DFT results

HSE06@PBE run on NiAs-type MgTe, +2% equibiaxial strain in (10-10), other strain components zero finished: calculated band gap = 1.55 eV; vs expt.: unstrained MgTe (zincblende, F-43m): band gap 3.4 eV (direct, low temperature)
DFT-LDA run on hexagonal Nb5Si3 finished: calculated band gap = 0.00 eV; vs expt.: Nb5Si3 (I4/mcm): band gap 0 eV (metallic, no gap)